low-density amorphous structure of InGaZnO$_{4}$ at 5.24 grams per cubic centimetre, hydroxyl's H at interstitial H (charge -1; with two electrons trapped on metals) | HSE06 on r2SCAN geometries (remark: such values missed their lab check, which had only other elements; a learned potential made the glass; some sites may ionize in a larger cell; some sites aren't minima in HSE06; most sites include a lasting rearrangement of the glass; most sites are probably less stable than at charge +1) | size of the quadrupole coupling C_Q of ²H (mean over 32 sites): 0.265 MHz | size of the quadrupole coupling C_Q of ²H (lowest of 32 sites): 0.168 MHz | size of the quadrupole coupling C_Q of ²H (highest of 32 sites): 0.319 MHz | scatter (1σ) of the size of the quadrupole coupling C_Q of ²H (over 32 sites): 0.042 MHz | size of the quadrupole coupling C_Q of ²H (mean over the 3 sites where its O is bonded to 1 Ga and 1 Zn): 0.270 MHz | size of the quadrupole coupling C_Q of ²H (mean over the 6 sites where its O is bonded to 2 In and 1 Zn): 0.291 MHz
In-Ga-Zn oxide (amorphous, 2:3:1 metal atomic ratio), H on metal at interstitial H (charge -1) | HSE06 on r2SCAN geometries (remark: such values missed their lab check, which had only other elements; a learned potential made the glass; some sites include a lasting rearrangement of the glass; most sites probably have a lower form) | size of the quadrupole coupling C_Q of ²H (mean over 8 sites): 0.070 MHz | size of the quadrupole coupling C_Q of ²H (lowest of 8 sites): 0.033 MHz | size of the quadrupole coupling C_Q of ²H (highest of 8 sites): 0.097 MHz | scatter (1σ) of the size of the quadrupole coupling C_Q of ²H (over 8 sites): 0.021 MHz
non-crystalline Ga$_{2}$O$_{3}$, H on metal at an O vacancy holding two H (charge 0) | r2SCAN (remark: such values missed their lab check, which had only other elements; a learned potential made the glass) | size of the quadrupole coupling C_Q of ²H (mean over 8 sites): 0.078 MHz | size of the quadrupole coupling C_Q of ²H (lowest of 8 sites): 0.050 MHz | size of the quadrupole coupling C_Q of ²H (highest of 8 sites): 0.106 MHz | scatter (1σ) of the size of the quadrupole coupling C_Q of ²H (over 8 sites): 0.018 MHz
In-Ga-Zn oxide (amorphous, 2:1:2 metal atomic ratio), H on metal at interstitial H (charge -1) | HSE06 on r2SCAN geometries (remark: such values missed their lab check, which had only other elements; a learned potential made the glass; some sites aren't minima in HSE06; some sites include a lasting rearrangement of the glass; most sites probably have a lower form) | size of the quadrupole coupling C_Q of ²H (mean over 16 sites): 0.058 MHz | size of the quadrupole coupling C_Q of ²H (lowest of 16 sites): 0.037 MHz | size of the quadrupole coupling C_Q of ²H (highest of 16 sites): 0.079 MHz | scatter (1σ) of the size of the quadrupole coupling C_Q of ²H (over 16 sites): 0.015 MHz | size of the quadrupole coupling C_Q of ²H (mean over the 3 sites where it's bonded to 2 In): 0.050 MHz | size of the quadrupole coupling C_Q of ²H (mean over the 5 sites where it's bonded to 1 In and 1 Zn): 0.055 MHz